Calculated properties

We ran r2SCAN on Ni7Co2O9 in Fm-3m and found that its compression modulus is 213 GPa.
When Ba4 Se6 Zr1 in R3̄c is calculated with r2SCAN, the compression modulus is 41 GPa.
We ran r²SCAN+U on Al1 Co1 O3 in R3̄ and found that its compression modulus is 263 GPa.
We ran r2SCAN on Co2 Nb2 Ni1 Si3 Ti1 in P3m1 and found that its compression modulus is 194 GPa.
When H3 Li2 Ni5 in I4/mmm is calculated with r2SCAN, the compression modulus is 88 GPa.
We ran r2SCAN on Nb1 O3 Ta2 in P4/mmm and found that its compression modulus is 275 GPa.
When Ag10 Ba1 La1 in Pmmm is calculated with r2SCAN, the compression modulus is 71 GPa.
We ran r2SCAN on Ir3PtSb4 in P63/mmc and found that its compression modulus is 167 GPa.
When Ga2 Pd3 Sn4 in P3̄m1 is calculated with r2SCAN, the compression modulus is 91 GPa.
When Pt5Si4 in P21/m is calculated with LDA, the compression modulus is 202 GPa.
We ran r²SCAN+U on Mg1 O12 P4 V1 in C2/c and found that its compression modulus is 67 GPa.
We ran r2SCAN on Al2 O5 Sn1 in Cmcm and found that its compression modulus is 187 GPa.
We ran r2SCAN on Al4 Cr1 Ga2 O24 Si1 V4 in P1 and found that its compression modulus is 100 GPa.
We ran r2SCAN on Mg3 Pd20 Si6 in Fm3̄m and found that its compression modulus is 159 GPa.
We ran r2SCAN on K3 Li1 Nb4 O12 in P4mm and found that its compression modulus is 129 GPa.
When Be2 Ga1 N5 Si2 in P2₁ is calculated with r2SCAN, the compression modulus is 225 GPa.
When Au1 Pd1 Sc2 in Fm3̄m is calculated with r2SCAN, the compression modulus is 119 GPa.
When Cl47 Gd1 Pb7 Se1 Th8 in P1 is calculated with r²SCAN+rVV10, the compression modulus is 26 GPa.
When Co6 Cs2 In13 Ni9 Sb4 in R3̄m is calculated with r²SCAN+rVV10, the compression modulus is 57 GPa.
When Pt2 Si3 in P4̄m2 is calculated with r2SCAN, the compression modulus is 133 GPa.
When B4 Sb1 Sc3 in P6̄m2 is calculated with r2SCAN, the compression modulus is 145 GPa.
We ran r²SCAN+D4 on Nb2CI2 in P-3m1 and found that its compression modulus is 50 GPa.
We ran PBEsol on Bi2 Ni1 Pb1 in Pnma and found that its compression modulus is 44 GPa.
When Bi3Sb2Br15 in Cmc21 is calculated with r²SCAN+rVV10, the compression modulus is 14 GPa.
We ran r²SCAN+rVV10 on B2 In2 Nb4 Sn1 in P6̄m2 and found that its compression modulus is 138 GPa.
When O8 Rh2 Ti1 Zn3 in C2/m is calculated with r2SCAN, the compression modulus is 186 GPa.
We ran r2SCAN on Ba1 H1 K1 O1 in P4/nmm and found that its compression modulus is 33 GPa.
We ran r2SCAN on As3 Pt10 Te17 in P1 and found that its compression modulus is 43 GPa.
When Ba1 Se1 Sn2 Y2 in Pmmn is calculated with r²SCAN+rVV10, the compression modulus is 59 GPa.
When Ag3 Po2 in Pmma is calculated with r2SCAN, the compression modulus is 45 GPa.
When Ni2 U1 Zn3 in Imm2 is calculated with r2SCAN, the compression modulus is 122 GPa.
We ran r²SCAN+rVV10 on F6 S1 in P3̄m1 and found that its compression modulus is 13 GPa. As measured, F6 S1 (phase not stated) has a bulk modulus of 2.62 GPa.